According to DFT (LDA), Co3NiRu4 (Im-3m) has an atomic volume of 11.7 Å³/atom. According to DFT (LDA), Zn2AlNO2 (Cmc21) has an atomic volume of 11.0 Å³/atom. At the DFT-PBEsol level, W2CuNi (P4/mmm) shows an atomic volume of 13.2 Å³/atom. According to rVV10, InGaS2 (R3m) (+1% uniaxial strain along [0001]) has an atomic volume of 24.9 Å³/atom.